Simulation summary

Q: What does DFT-PBEsol give for a neutral Nb vacancy (V_Nb) (site 4 of 4) in TaNb5C6 (space group P-6) (36-atom cell, chemical potentials of the pure elements)?
A: The formation energy is 6.49 eV.

Task: estimate the DFT-PBEsol result for a neutral H interstitial defect (H_i) in ordered GaAs0.5Sb0.5 (space group R3m) (32-atom cell, chemical potentials of the pure elements).
Answer: formation energy 1.29 eV

Task: estimate the PET-OMat-S (machine-learned potential) result for a neutral Si vacancy (next to 1 C) in Si3CGe2 (space group P3m1) (24-atom cell, from the pure elements).
Answer: formation energy 1.86 eV

Task: estimate the DFT-PBE result for a neutral Si-on-Ge antisite in Ge2SiN4 (space group I-42d) (28-atom cell, from the pure elements).
Answer: formation energy -2.21 eV